At the rev-vdW-DF2 level, atomic B on the Si-terminated tetragonal MoSi2(112) surface (1.2 B atoms/nm², most stable site) (remark: this method missed its lab check on pure metals) shows a B chemisorption energy (gas ref. BH3 − 3/2 H2, exothermic negative) of 0.13 eV.